compound & space group & case & method & longitudinal elastic stiffness given to AMSET [GPa] \\
\hline
BaThP$_2$ & R-3m, rhombohedral & temperature: 600, bands: hse06, carriers: electrons, doping: 19 & strained cells' stresses (r2SCAN) & 121 \\
Mg$_3$Sb$_2$ & P2$_1$3, cubic & temperature: 300, bands: hse06, carriers: electrons, doping: 19 & strained cells' stresses (r2SCAN+rVV10) & 70 \\
alpha-ZrNI & Pmmn, orthorhombic & temperature: 300, bands: hse06, carriers: electrons, doping: 18 & strained cells' stresses (r2SCAN+rVV10) & 79 \\
BaLaThCu3Bi4 & Cc & temperature: 300, bands: hse06, carriers: holes, doping: 19 & strained cells' stresses (r2SCAN+rVV10) & 124 \\
PbCu$_2$O$_2$ & C2/c, monoclinic & temperature: 600, bands: hse06, carriers: holes, doping: 19 & strained cells' stresses (r2SCAN+U) & 83 \\
ordered GeSiBr$_{0.5}$Cl$_{0.5}$ & P-3m1, trigonal & temperature: 300, bands: hse06, carriers: electrons, doping: 19 & strained cells' stresses (r2SCAN+rVV10) & 62 \\
NaInSb4 & Pnma & temperature: 600, bands: hse06, carriers: electrons, doping: 19 & strained cells' stresses (r2SCAN) & 38 \\
Ag2HgSiTe4 & I-4 & temperature: 600, carriers: holes, doping: 19 & r²SCAN & 63 \\
ordered Sn$_{0.5}$Ge$_{0.5}$S & P2$_1$/c, monoclinic & temperature: 600, carriers: electrons, doping: 19 & strained cells' stresses (r2SCAN+rVV10) & 62 \\
Li2HfTiRhIrGeSi & R3m & temperature: 900, bands: hse06, carriers: holes, doping: 19 & strained cells' stresses (r2SCAN) & 273 \\
B1 YN & - & temperature: 300, carriers: holes, doping: 19 & r²SCAN & 341 \\
NaBiTeSe & R3m, rhombohedral & temperature: 900, bands: hse06, carriers: holes, doping: 19 & strained cells' stresses (r2SCAN+rVV10) & 65 \\
CdAs & Pbca & temperature: 900, bands: hse06, carriers: electrons, doping: 19 & strained cells' stresses (r2SCAN+rVV10) & 98 \\
LuInS$_2$ & R-3m, rhombohedral & temperature: 300, bands: hse06, carriers: electrons, doping: 19 & strained cells' stresses (r2SCAN+rVV10) & 91 \\
CsPbP & P6$_3$mc, hexagonal & temperature: 600, bands: hse06, carriers: holes, doping: 19 & strained cells' stresses (r2SCAN+rVV10) & 47 \\
CdTe$_2$ & Pa-3, cubic & temperature: 900, bands: hse06, carriers: electrons, doping: 19 & strained cells' stresses (r2SCAN+rVV10) & 71 \\